DFT results

We ran rev-vdW-DF2 on the band of the O-H stretch of OH bonded to two Hf (one mode per cell) at the reacting site after the step Hf-O-H* + HfCl4 → Hf-O-HfCl3* + HCl (earlier: HfCl4 binds at O-H and loses Cl as HCl, then H2O replaces the grafted group's Cl with OH, releasing HCl (three times)) on (101) surface of α-cristobalite SiO2 with 4.9 Q³ silanols/nm² (A_cell = 1.6 nm²) (remark: the product may have lower forms) and found that its mean length of the stretching bonds is 0.973 Å.